[r2SCAN] Mo2CoNiSi2 (space group R3m), (11-20) surface, 3.9 Å film: surface energy σ = 2.05 J m⁻²